1. HgZnSe2 [R3m], point defect Ga(Hg), 25% gallium-substituted, -1% equibiaxial strain in (0001) ∥ cubic {111}: GGA-PBEsol (remark: doubtful) lattice constant c 20.70 angstrom
2. ZrTaNb2N4 [P3m1], biaxially strained by -2.4% in the (0001) plane: DFT-LDA (remark: doubtful) lattice constant c 11.13 angstrom
3. Ru7Rh3 [P3m1], point defect Fe(Rh) (site 2 of 3), with 16.7% iron: GGA-PBEsol (remark: doubtful) lattice constant c 21.21 angstrom, mean dopant–neighbour distance over the 12 closest atoms 2.615 angstrom, ΔV_atom/V_atom -0.910 %
4. GeSn2N4 [I-42d]: GGA-PBEsol (remark: doubtful) lattice constant c 6.765 angstrom
5. PbSn4SeTe4 [Fmm2], point defect Bi(Te) (site 2 of 4), substituted fraction x = 1/12: GGA-PBE lattice constant c 32.26 angstrom, mean dopant–neighbour distance over the 6 closest atoms 3.195 angstrom, ΔV_atom/V_atom -0.567 %
6. Sb2Te3 [Immm], point defect Bi(Te) (site 2 of 4), with 16.7% bismuth: GGA-PBEsol (remark: doubtful) lattice constant c 22.63 angstrom
7. GaAs [I-4m2], point defect Ge(As), 25% Ge-doped, under +1% (001) epitaxial strain: GGA-PBE (remark: doubtful) lattice constant c 5.761 angstrom, ΔV_atom/V_atom 0.747 %
8. AlSe [C2/m]: r2SCAN+D3(BJ) (remark: doubtful) lattice constant c 5.731 angstrom
9. Ti2ZrS6 [P-3m1], point defect Bi(Zr), substituted fraction x = 1/4: PBE+D3(BJ) (remark: doubtful) lattice constant c 16.63 angstrom
10. scheelite-type CaSeO4, point defect H(O), substituted fraction x = 1/16: r2SCAN meta-GGA lattice constant c 11.60 angstrom, average distance from the dopant site to its nearest neighbor 2.073 angstrom, ΔV_atom/V_atom 1.057 %
11. rutile-type ZrO2 [P4_2/mnm], point defect F(O), 25% F-doped, under +1% (001) epitaxial strain: GGA-PBEsol (remark: doubtful) lattice constant c 3.267 angstrom
12. CdZn2S3 [P3m1], point defect Ga(Cd) (site 2 of 2), substituted fraction x = 1/6: GGA-PBEsol (remark: doubtful) lattice constant c 19.33 angstrom, mean dopant–neighbour distance over the 4 closest atoms 2.389 angstrom
13. WMoO6 [P4cc], V substituting for Mo, 1 in 4: GGA-PBEsol (remark: doubtful) lattice constant c 7.928 angstrom
14. α-quartz GeO2 [P3_121], point defect N(O), with 16.7% nitrogen: GGA-PBEsol lattice constant c 5.689 angstrom, mean dopant–neighbour distance over the 2 closest atoms 1.851 angstrom, ΔV_atom/V_atom -0.265 %
15. L10 AuCu [P4/mmm], Ag substituting for Cu, 25% Ag: GGA-PBEsol lattice constant c 3.796 angstrom, mean dopant–neighbour distance over the 12 closest atoms 2.762 angstrom, ΔV_atom/V_atom 5.229 %
16. Hf2GeSiO8 [I-4]: GGA-PBE (remark: doubtful) lattice constant c 10.56 angstrom
17. CaPbTi2O6 [Pmm2]: GGA-PBEsol (remark: doubtful) lattice constant c 4.423 angstrom
18. LiH [R-3m], point defect Mn(Li), (111)-oriented, in-plane biaxial strain of -2.4%, 1 of 27 sites doped: GGA-PBEsol (remark: doubtful) lattice constant c 6.927 angstrom
19. Ag2O [P4_2/nnm], biaxially strained by -0.8% in the (001) plane: GGA-PBEsol (remark: doubtful) lattice constant c 4.778 angstrom
20. InAlP2 [P-4m2], point defect Ge(P), with 25% germanium: GGA-PBE lattice constant c 6.028 angstrom, mean dopant–neighbour distance over the 4 closest atoms 2.585 angstrom, ΔV_atom/V_atom 3.558 %
21. W2S3Se [R3m], point defect F(S) (site 1 of 3), substituted fraction x = 1/12: PBE+D3(BJ) (remark: doubtful) lattice constant c 36.65 angstrom
22. Ta4NbC5 [C2/m]: r2SCAN meta-GGA lattice constant c 13.04 angstrom, mass per unit volume 13.04 g cm⁻³, mean nearest-neighbor separation 2.229 angstrom, mean nearest-neighbour (NN) distance of niobium for a coordination number of 6 2.248 angstrom
23. CuPt-ordered In2PAs [R3m], Pb substituting for In (next to 1 As and 3 P), 1 in 14: GGA-PBEsol (remark: doubtful) lattice constant c 20.86 angstrom
24. GaAlSb2 [P3m1], point defect Sn(Al) (site 1 of 3), substituted fraction x = 1/12: GGA-PBEsol (remark: doubtful) lattice constant c 21.26 angstrom
25. AgO4I [I-42m], point defect Se(I), substituted fraction x = 1/4: r2SCAN+D3(BJ) (remark: doubtful) lattice constant c 6.940 angstrom, mean dopant–neighbour distance over the 4 closest atoms 1.666 angstrom
26. anatase-type SnO2, point defect P(O), substituted fraction x = 1/20: r2SCAN meta-GGA lattice constant c 10.21 angstrom, mean dopant–neighbour distance over the 3 closest atoms 2.433 angstrom, ΔV_atom/V_atom 3.976 %
27. In2BAs3 [P3m1], Zn dopant on a B site, at a (0001) biaxial strain of +3% (ordered structure's axes), site fraction 1/4: GGA-PBE (remark: doubtful: the cells may differ in a second way, such as a distortion that only some of them made, so their differences needn't come from the stated change) lattice constant c 10.07 angstrom, average distance from the dopant site to its nearest neighbor 2.408 angstrom, ΔV_atom/V_atom 0.803 %
28. BiTaS4 [P-6m2], point defect Pb(Bi), substituted fraction x = 1/4: PBE+D3(BJ) (remark: doubtful) lattice constant c 12.11 angstrom, ΔV_atom/V_atom -0.988 %
29. macedonite (PbTiO3): GGA-PBEsol (remark: doubtful) lattice constant c 4.260 angstrom; vs expt.: a = 3.904, c = 4.15 Å (tetragonal perovskite, 298 K)
30. Si3GeO8 [C2]: GGA-PBE (remark: doubtful) lattice constant c 7.105 angstrom, mean nearest-neighbour (NN) distance of germanium for a coordination number of 4 1.754 angstrom
31. α-WO3 [P4/nmm], point defect Nb(W), with 12.5% niobium: r2SCAN meta-GGA (remark: doubtful) lattice constant c 3.959 angstrom
32. SnSi2CGe2 [P3m1], point defect Ga(Sn) (4-fold site), substituted fraction x = 1/6: GGA-PBE (remark: doubtful) lattice constant c 19.20 angstrom, average distance from the dopant site to its nearest neighbor 2.017 angstrom